[LAK on r²SCAN geometries] amorphous In-Ga-Zn oxide (In:Ga:Zn = 10:1:1), O atom (bonded to 3 In and 1 Zn; 2.88 Å from the defect) at an O vacancy with one H 2.5 Å away (charge -1; as H on metal; the missing O was bonded to 3 In and 1 Ga; the metals nearest to the vacant site are Ga at 1.6 Å, In at 2.1 Å, In at 2.2 Å, In at 2.4 Å and In at 3.6 Å) (remark: such values missed their lab check; a learned potential made the glass; the structure isn't a minimum in HSE06; metals trap two of the electrons, and in HSE06 such forms are almost never as stable as charge +1): ¹⁷O C_Q = -2.62 MHz